compound, symmetry, case, functional, remark, result
Ta2Mo, P4/mmm, -, r2SCAN, -, lattice constant a 3.228 Å; lattice constant c 9.847 Å; density 14.82 g/cm³; mean distance to the nearest neighbour 2.786 Å
Fr2RbBiH3F3, Fmm2, -, PBEsol, -, hole mass (harmonic mean over directions) 0.979 m_e; highest zone-centre vibration of the computed cell 1332 cm⁻¹
ZnNiP, F-43m, -, PBEsol, -, lowest optical phonon at the zone centre (negative if imaginary) 155.2 cm⁻¹; electron-phonon coupling constant λ 0.451; electrons' mean free path at 300 K 5.367 nm
MnZn3Te4, P-42m, -1.6% equibiaxial strain in (110), PBEsol, -, volume 27.8 Å³ per atom
Sb2O2S, Pnnm, -, PBEsol, doubtful: the gap is so narrow that the bands may be inverted, electron effective mass 0.20 electron masses
HgMn3S2Te2, Cm, -, HSE06, -, electron effective mass 0.20 electron masses
K3RbAg2Bi2, Pm, -, r2SCAN, -, formation energy -0.42 eV per atom
Mg3Cu3S4Te2, P3m1, at 1 GPa, MS-PBEl, -, density of states within about 0.4 eV of the Fermi level 0.576 states/eV per atom